{"formula": "reaction Mo(CH2CHCHCH2)3(g) + 2 (CH3)3CNH2(g) → Mo(s) + 2 CH3C(CH2)CH3(g) + 4 CH3CHCH2(g) + N2(g)", "xc": "ωB97M(2) with measured sublimation enthalpies", "remark": "the same calculation in ωB97M-V missed its lab check", "enthalpy of reaction at 298 K [eV]": -0.33}
{"formula": "gaseous CFClBr", "case": "name: bromochlorofluoromethyl radical", "xc": "binary-encounter-Bethe (BEB) theory on G0W0 levels//ωB97X-D3(BJ)", "remark": "not checked against measurements", "position of the maximum in the electron ionisation cross-section [eV]": 76}
{"formula": "amorphous indium gallium zinc oxide with an atomic ratio of In:Ga:Zn = 1:1:4", "case": "Zn atom (bonded to 4 O; 4.00 Å from the defect) at an O vacancy with one H 2.1 Å away (charge -1; as H on metal; the missing O was bonded to 1 Ga and 2 Zn; the metals nearest to the vacant site are Ga at 1.5 Å, Zn at 1.6 Å, Zn at 1.9 Å, Ga at 3.3 Å and Zn at 3.4 Å)", "xc": "LAK on r2SCAN geometries", "remark": "such values missed their lab check; a learned potential made the glass; it may ionize in a larger cell; metals trap two of the electrons, and in HSE06 such forms are almost never as stable as charge +1", "⁶⁷Zn quadrupole coupling constant (C_Q) [MHz]": 13.9}
{"formula": "amorphous solid Ru₃₀Ta₄₅C₂₅", "case": "structure obtained by quenching the liquid", "xc": "PBEsol", "remark": "a learned potential made the glass", "density d [g/cm³]": 14.1}
{"formula": "Ni₃Al", "sg": "Pm3̄m", "case": "L1_2 structure, uniaxial tension along [111], all other stress components relaxed", "xc": "r2SCAN", "σ_true (tension, ε = 1%) [GPa]": 3.60, "σ_true (tension, ε = 2.5%) [GPa]": 8.60, "σ_true (tension, ε = 5%) [GPa]": 16.0, "σ_true (tension, ε = 7.5%) [GPa]": 22.0, "σ_true (tension, ε = 10%) [GPa]": 26.9}
{"formula": "Ru-doped Σ5 (001) twist grain boundary in fcc Ir", "case": "area per solute atom of 0.74 nm²", "xc": "PBEsol", "remark": "only its sign in r2SCAN was checked against measurements", "Δ(2γ_int) per solute atom in the Rice-Wang model, solute at its most stable site on either fracture surface (negative = embrittling) [eV]": -0.02}
{"formula": "(1̄11) face of monoclinic-phase HfO₂ hydroxylated to 2.3 terminal and 2.3 bridging OH nm⁻² with 2.3 coadsorbed H₂O nm⁻²", "case": "C atom (in C12H33HfN4; bonded to 3 H and C; one of 4 alike) of reacted Hf(NEtMe)4 (turned into C12H33HfN4 (with H from the slab, on Hf and O)), surface coverage 0.76 nm⁻²", "xc": "PBEsol ΔSCF on r2SCAN+rVV10 geometries", "remark": "its lab check passed, but had no case like this; other products may be lower", "C 1s binding energy (referenced to the vacuum level of the adsorbate-free surface, calibrated to one measured line) [eV]": 289.73}
{"formula": "(CH₃)₂NNH₂* → N(CH₃)₂* + NH₂* on CO/Ru(0001) (CO precoverage = 9.8 nm⁻²)", "case": "1.02 nm² surface supercell", "xc": "optB88-vdW//rev-vdW-DF2", "remark": "the same calculation in rev-vdW-DF2 missed its lab check on clean surfaces' barriers; the layer rearranges into a higher form than its reference, and a lower one may exist", "transition-state energy relative to the adsorbed reactant [eV]": 0.98, "TS energy shift, covered minus clean surface, gas-referenced [eV]": 1.06}
{"formula": "β-Si₃N₄(0001) surface with 6.0 NH₂/nm² and 6.0 NH/nm²", "case": "reaction N-H* + N-Ta(NMe2)4* → (N)2Ta(NMe2)3* + HNMe2 (later ligand exchange; following N-H* + Ta(NMe2)5 → N-Ta(NMe2)4* + HNMe2; the grafted Ta is bonded to one NH of the surface), 1.50 nm² surface cell", "xc": "r2SCAN+rVV10", "remark": "charges from the smooth valence density", "net Bader charge of the reacting H at the TS [e]": 0.47, "net Bader charge of the reacting Ta at the TS [e]": 2.58}
{"formula": "the gas-phase ligand exchange RhCl(CO)2 + GeH4 → RhH(CO)2 + GeH3Cl", "xc": "transition-state theory with Eckart tunneling on PBE0-D3(BJ)//ωB97X-D3(BJ)", "remark": "not checked against measurements; overstated, as the saddle lies below the reactants", "base-10 logarithm of the limiting high-pressure rate constant k∞ in cm³ molecule⁻¹ s⁻¹ at 100 °C": -11.2, "base-10 logarithm of the limiting high-pressure rate constant k∞ in cm³ molecule⁻¹ s⁻¹ at 200 °C": -10.8, "base-10 logarithm of the limiting high-pressure rate constant k∞ in cm³ molecule⁻¹ s⁻¹ at 300 °C": -11.0, "base-10 logarithm of the limiting high-pressure rate constant k∞ in cm³ molecule⁻¹ s⁻¹ at 400 °C": -11.2}
{"formula": "a-GaZnO (Ga:Zn = 2:1)", "case": "O atom (bonded to 2 Ga and 2 Zn; 2.41 Å from the defect) at an O vacancy holding two H (charge 0; as two H on metals; the missing O was bonded to 2 Ga and 2 Zn; nearest metals Ga at 2.2 Å, Ga at 2.4 Å, Zn at 2.5 Å, Zn at 2.6 Å and Ga at 3.6 Å)", "xc": "r2SCAN", "remark": "not checked against measurements; a learned potential made the glass; with the core hole its sign may differ", "initial-state ΔBE(O 1s) vs. the O mean in the defect-free film [eV]": -0.31, "defect-induced initial-state shift in the O 1s binding energy of the same atom [eV]": 0.27}
{"formula": "bixbyite In2O3", "sg": "Ia-3", "case": "Cd on In's site, on the In site with 6 O neighbours at a mean 2.19 Å, net spin 2 μB at charge +1 and 1 μB at charge 0", "xc": "HSE06", "remark": "the same atoms are lower as another defect; such values missed their lab check", "PL FWHM (0 K, electron capture, initial charge +1) [eV]": 0.40}
{"formula": "amorphous In-Ga-Zn oxide (In:Ga:Zn = 3:1:1)", "case": "Zn atom (neighbours O at 1.92, 1.93 and 1.98 Å; H at 1.75 Å; nearest metal Ga at 2.96 Å; 1.75 Å from the defect) at an O vacancy holding two H (charge 0; as two H on metals; the missing O was bonded to 4 In; nearest metals In at 2.1 Å, In at 2.2 Å, In at 2.4 Å, In at 2.6 Å and In at 3.8 Å)", "xc": "HSE06 ΔSCF on r2SCAN geometries", "remark": "not checked against measurements; a learned potential made the glass; the structure isn't a minimum in HSE06", "ΔBE(Zn 2p) relative to the Zn mean in the defect-free film [eV]": 0.05}
{"formula": "amorphous In-Zn oxide (In:Zn = 1:1)", "case": "In atom (neighbours O at 2.09, 2.11, 2.22, 2.25, 2.27 and 2.47 Å; nearest metal Zn at 3.12 Å; 3.2 Å from the defect) at interstitial H (charge +1; as a hydroxyl; nearest metals In at 2.6 Å, Zn at 2.6 Å, In at 2.6 Å, In at 2.7 Å and In at 3.2 Å)", "xc": "LAK on r2SCAN geometries", "remark": "such values missed their lab check, which had only other elements; a learned potential made the glass", "indium-115 quadrupolar coupling C_Q [MHz]": 296, "electric-field-gradient (EFG) asymmetry η": 0.87}
{"formula": "reaction Ru(Me-amd)2(CO)2* → Ru(Me-amd)(CO)2* + Me-amd* on Al-terminated RuAl(100) precovered with 1.9 CH3CH(CH2)CH3 per nm²", "case": "1.61 nm² cell, Me-amd: N,N'-dimethylacetamidinate", "xc": "RPBE//rev-vdW-DF2", "remark": "the barrier may be far too high, as the path may not begin at the reactant's lowest pose; DFT didn't follow the whole path", "transition-state level on the energy profile, with the gas-phase reactant as zero [eV]": 1.15}
{"formula": "Mg-doped SiGe (F-43m, 6.25% of Ge sites substituted, 1.5×10²¹ cm⁻³)", "case": "ordered-alloy model without spin-orbit coupling, periodic arrangement of neutral dopant atoms, undoped bulk r2SCAN cell dimensions", "xc": "LAK on r2SCAN geometries", "remark": "not checked against measurements", "root-mean-square matrix element for hole scattering by dopants, multiplied by the cell volume, at wavevector transfer 0.80 Å⁻¹ and 0.36 eV from the band edge [eV Å³]": 220}